| formula | symmetry | functional | result |
|---|---|---|---|
| CaCePt4 | F-43m, #216 | r²SCAN | color parameter b* 2; CIE 1976 a,b chroma 4 |
| Ta2S3 | P21/m | r²SCAN | color parameter b* -2 |
| Fe6AlSn | P4/mmm, #123 | r²SCAN | color parameter b* 4 |
| Co5Ga4Ge | P4/mmm, #123 | r²SCAN | color parameter b* 3 |
| GdPd2Si2 | I4/mmm | r²SCAN | CIE 1976 a* coordinate 1 |
| Ba2TaO4 | I4/mmm, #139 | r²SCAN | CIE 1976 a* coordinate 20; color parameter b* -7; CIE 1976 a,b chroma 21 |
| CuNi2O4 | Fd-3m, #227 | r²SCAN+U | color parameter b* 4 |
| NaZn13-type LaCo13 | - | r²SCAN | color parameter b* -1 |
| Ir4PdAl5 | P4/mmm, #123 | r²SCAN | CIE 1976 a* coordinate 3 |
| antiperovskite Mn3IrN | - | r²SCAN | color parameter b* 0.00 |
| CeMgPt | P-62m, #189 | r²SCAN | CIE 1976 a* coordinate 1 |
| NiPdP | P-62m, #189 | r²SCAN | CIE 1976 a* coordinate 2; color parameter b* 1; CIE 1976 a,b chroma 2 |